First-principles data

NaI (Fm-3m), neutral H interstitial, 32-atom cell / LDA / M_tot per cell: 1 Bohr magnetons / maximum local spin moment: 0.503 Bohr magnetons
tetragonal HfZrO₄ (P4̄m2), Hf-site Bi, 12.5% Bi substitution / PBE / M_tot per cell: 1 Bohr magnetons / maximum local spin moment: 0.212 Bohr magnetons
cubic K₂TaNbO₆ (Fm3̄m), neutral O monovacancy, 30-atom supercell / PBE (remark: doubtful: the moment doesn't fit the electron count, so bands are partly filled on this k-mesh) / M_tot per cell: 1.023 Bohr magnetons / maximum local spin moment: 0.401 Bohr magnetons
ZrTi3O8 (Cmmm), Bi substituting for Ti (site 1 of 2), 1 in 6 / PBEsol (remark: doubtful) / M_tot per cell: 0.495 Bohr magnetons / maximum local spin moment: 0.096 Bohr magnetons
tetragonal HfThSi₂O₈ (I4̄m2), O-site F (site 1 of 2), 1 out of 24 / PBEsol / M_tot per cell: 1 Bohr magnetons
Ge2SiN4 (I-42d), neutral N vacancy, 28-atom cell / PBEsol (remark: doubtful) / M_tot per cell: 0.481 Bohr magnetons / maximum local spin moment: 0.037 Bohr magnetons
InGa3Se3S (P3m1), Zn substituting for Ga (next to 1 In and 3 Se), 1 in 12 / LDA (remark: doubtful) / M_tot per cell: 0.466 Bohr magnetons / maximum local spin moment: 0.039 Bohr magnetons
tetragonal Cu₂AlGaS₄ (I4̄), neutral Cu monovacancy (site 2 of 2), 32-atom supercell / PBE+D3(BJ) (remark: doubtful: the moment doesn't fit the electron count, so bands are partly filled on this k-mesh) / M_tot per cell: 0.809 Bohr magnetons / maximum local spin moment: 0.075 Bohr magnetons
CrOCl, Cl-site Se in a sheet, 25% Se substitution / PBE+U / M_tot per cell: 11 Bohr magnetons / maximum local spin moment: 2.990 Bohr magnetons
Al2AsSb (Cm), neutral Sb vacancy (site 1 of 2), 32-atom cell / HSE06 / M_tot per cell: 1 Bohr magnetons / maximum local spin moment: 0.130 Bohr magnetons
Mg4ZnO5 (R-3m), Ga substituting for Zn, 1 in 4 / PBEsol (remark: doubtful) / M_tot per cell: 0.125 Bohr magnetons / maximum local spin moment: 0.044 Bohr magnetons
GaSe, neutral Ga monovacancy in a sheet, 36-atom supercell / revPBE+D3(BJ) (remark: doubtful: the moment doesn't fit the electron count, so bands are partly filled on this k-mesh) / M_tot per cell: 0.659 Bohr magnetons / maximum local spin moment: 0.033 Bohr magnetons